DFT results

When trigonal CdZnO₂ (P3m1) (-1.5% biaxial (0001) strain at constant perpendicular cell length) is calculated with PBE+D3(BJ) (remark: doubtful: so small a gap may close between the k-points), the computed E_gap is 0.0 eV.